Simulation summary

Crystal & Space group & Functional & Theoretical density [g/cc] & Mean nearest-neighbor separation [Å] & a [Å] & Cell length b [Å] & Lattice parameter c [Å] & Conventional-cell β [deg] \\
\hline
Zr2Te3Se & Cm & DFT (PBEsol) & 7.305 & 2.841 & 10.92 & 3.814 & 8.204 & 121.0 \\